DFT results

RS-DDH predicts that Pb substituting for Au in Ra2AuInO4 (space group P4/mmm) (1 in 4) has a total spin magnetic moment of the cell of 1 Bohr magnetons and a maximum local spin moment of 0.210 Bohr magnetons.

r2SCAN meta-GGA predicts that a neutral P-site vacancy (V_{P}) (site 5 of 5) in Ga6NP5 (space group P3m1) (48-atom cell) (remark: doubtful) has a total spin magnetic moment of the cell of 0.333 Bohr magnetons and a maximum local spin moment of 0.042 Bohr magnetons.

r²SCAN+rVV10 gives a neutral N-site vacancy (V_{N}) in MnHgC4N4S4 (space group P1) (28-atom cell) a total spin magnetic moment of the cell of 7 Bohr magnetons and a maximum local spin moment of 4.115 Bohr magnetons.

DFT-LDA predicts that As replacing O (As_{O}) (site 1 of 4) in ordered Cd0.25Zn0.75O (space group P21) (1 in 16) has a total spin magnetic moment of the cell of 1.012 Bohr magnetons and a maximum local spin moment of 0.401 Bohr magnetons.

optPBE-vdW predicts that Ag substituting for Li in LiMnO2 (space group Fddd) (1 in 8) has a total spin magnetic moment of the cell of 0.001 Bohr magnetons and a maximum local spin moment of 3.476 Bohr magnetons.

DFT-LDA predicts that a neutral Cu interstitial in MnS2O6F2 (space group P-3) (33-atom cell) has a total spin magnetic moment of the cell of 16 Bohr magnetons and a maximum local spin moment of 4.853 Bohr magnetons.

DFT (PBEsol) predicts that P replacing Se (P_{Se}) (next to 2 Mg and 2 Zn) in Mg3Zn3S4Se2 (space group Cm) (1 in 6) has a total spin magnetic moment of the cell of 1 Bohr magnetons and a maximum local spin moment of 0.356 Bohr magnetons.

DD-RSH-CAM gives a neutral Rb vacancy (11-fold site) in Rb4CuSi2O7 (space group P-1) (28-atom cell) a total spin magnetic moment of the cell of 1 Bohr magnetons and a maximum local spin moment of 0.797 Bohr magnetons.

HSE06 hybrid DFT gives Ta replacing W (Ta_{W}) (site 2 of 3) in W3MoSe3Te5 (space group Cm) (1 in 6) (remark: doubtful) a total spin magnetic moment of the cell of 0.000 Bohr magnetons and a maximum local spin moment of 0.000 Bohr magnetons.

r²SCAN+rVV10 predicts that a neutral Ca-site vacancy (V_{Ca}) (site 2 of 2) in Ca2MnTaO6 (space group P21/m) (40-atom cell) has a total spin magnetic moment of the cell of 14 Bohr magnetons and a maximum local spin moment of 3.126 Bohr magnetons.

r²SCAN+D3(BJ) gives Ta replacing Ge (Ta_{Ge}) in Cu2ZnGeTe4 (space group I-42m) (1 in 4) (remark: doubtful: the moment doesn't fit the electron count, so bands are partly filled on this k-mesh) a total spin magnetic moment of the cell of 0.705 Bohr magnetons and a maximum local spin moment of 0.521 Bohr magnetons.

mBEEF gives neutral interstitial Co (Co_{i}) in HgCoC4N4S4 (space group C2) (28-atom cell) a total spin magnetic moment of the cell of 7.001 Bohr magnetons and a maximum local spin moment of 2.595 Bohr magnetons.

DFT (PBEsol) gives Cr replacing Si (Cr_{Si}) in MgSiO3 post-perovskite (25% Cr) a total spin magnetic moment of the cell of 2 Bohr magnetons and a maximum local spin moment of 1.735 Bohr magnetons.

r²SCAN+rVV10 gives a neutral Sb-site vacancy (V_{Sb}) in K2LiSb (space group Cmcm) (32-atom cell) a total spin magnetic moment of the cell of 1 Bohr magnetons and a maximum local spin moment of 0.061 Bohr magnetons.

r²SCAN+rVV10 predicts that Mn replacing Te (Mn_{Te}) (site 3 of 3) in alpha-As2Te3 (space group C2/m) (1 in 18) (remark: doubtful: the moment doesn't fit the electron count, so bands are partly filled on this k-mesh) has a total spin magnetic moment of the cell of 4 Bohr magnetons and a maximum local spin moment of 4.240 Bohr magnetons.

r²SCAN+D4 predicts that Si replacing N (Si_{N}) in H6NC2OCl (space group P21/m) (1 in 4) has a total spin magnetic moment of the cell of 1 Bohr magnetons and a maximum local spin moment of 0.327 Bohr magnetons.

DFT-LDA predicts that a neutral N-site vacancy (V_{N}) (next to 2 Al, 1 Ga and 1 In) in InGa3Al2N6 (space group P31m) (36-atom cell) (remark: doubtful) has a total spin magnetic moment of the cell of 0.004 Bohr magnetons and a maximum local spin moment of 0.000 Bohr magnetons.

r2SCAN meta-GGA predicts that Fe replacing Hf (Fe_{Hf}) in HfO2 (space group P42/nmc) (25% Fe) has a total spin magnetic moment of the cell of 4 Bohr magnetons and a maximum local spin moment of 3.204 Bohr magnetons.

DFT (PBEsol) gives Rh substituting for Co in CoPt3 (space group Pm-3m) (1 in 8) (remark: doubtful) a total spin magnetic moment of the cell of 20.07 Bohr magnetons.

r²SCAN+rVV10 predicts that vanadium replacing Mo in ZnTeMoO6 (space group P21212) (1 in 4) has a total spin magnetic moment of the cell of 1 Bohr magnetons and a maximum local spin moment of 0.212 Bohr magnetons.

HSE06 hybrid DFT predicts that a neutral Fe-on-Nb antisite (Fe_{Nb}) in ZrNb2Fe9 (space group R-3m) (36-atom cell) has a total spin magnetic moment of the cell of 62.01 Bohr magnetons and a maximum local spin moment of 3.242 Bohr magnetons.

MS0 predicts that a neutral Ti-site vacancy (V_{Ti}) (site 1 of 2) in Ti3FePd12 (space group P-6m2) (48-atom cell) (remark: doubtful) has a total spin magnetic moment of the cell of 14.48 Bohr magnetons.

r2SCAN meta-GGA predicts that a neutral Sr-site vacancy (V_{Sr}) (8-fold site) in Sr4Hf3TiO12 (space group P-1) (40-atom cell) (remark: doubtful: the moment doesn't fit the electron count, so bands are partly filled on this k-mesh) has a total spin magnetic moment of the cell of 1.778 Bohr magnetons and a maximum local spin moment of 0.509 Bohr magnetons.

DFT (PBEsol) gives a neutral Br-site vacancy (V_{Br}) in Tl2PtCl5Br (space group I4mm) (36-atom cell) a total spin magnetic moment of the cell of 1 Bohr magnetons and a maximum local spin moment of 0.423 Bohr magnetons.

mTASK gives Au substituting for Cu in AgCuF6 (space group R-3) (1 in 4) a total spin magnetic moment of the cell of 2 Bohr magnetons and a maximum local spin moment of 0.968 Bohr magnetons.

optB88-vdW predicts that Sb replacing Te (Sb_{Te}) (site 3 of 4) in MgCd5Se2Te4 (space group P3m1) (1 in 12) (remark: doubtful: the moment doesn't fit the electron count, so bands are partly filled on this k-mesh) has a total spin magnetic moment of the cell of 0.552 Bohr magnetons and a maximum local spin moment of 0.243 Bohr magnetons.

r2SCAN meta-GGA gives O replacing P (O_{P}) (site 2 of 2) in Al2NP (space group P3m1) (1 in 8) (remark: doubtful) a total spin magnetic moment of the cell of 0.221 Bohr magnetons and a maximum local spin moment of 0.011 Bohr magnetons.

DFT (PBEsol) predicts that Sb substituting for S in MgHgZn2S4 (space group I-42m) (1 in 16) (remark: doubtful) has a total spin magnetic moment of the cell of 0.333 Bohr magnetons and a maximum local spin moment of 0.083 Bohr magnetons.

r2SCAN meta-GGA predicts that a neutral Ir-on-Hf antisite (Ir_{Hf}) in Hf4FeIr3 (space group I4/mmm) (32-atom cell) (remark: doubtful) has a total spin magnetic moment of the cell of 7.297 Bohr magnetons.

vdW-DF2 gives Ag replacing Mg (Ag_{Mg}) in Cs3MgH5 (space group I4/mcm) (1 in 4) (remark: doubtful: the moment doesn't fit the electron count, so bands are partly filled on this k-mesh) a total spin magnetic moment of the cell of 0.889 Bohr magnetons and a maximum local spin moment of 0.203 Bohr magnetons.

DFT (PBEsol) predicts that Sb replacing Zr (Sb_{Zr}) in ZrF4 (space group I41/amd) (1 in 8) has a total spin magnetic moment of the cell of 1 Bohr magnetons and a maximum local spin moment of 0.242 Bohr magnetons.

r2SCAN meta-GGA gives C substituting for N (site 6 of 6) in Sc3GaAl2N6 (space group P3m1) (1 in 18) a total spin magnetic moment of the cell of 1 Bohr magnetons and a maximum local spin moment of 0.510 Bohr magnetons.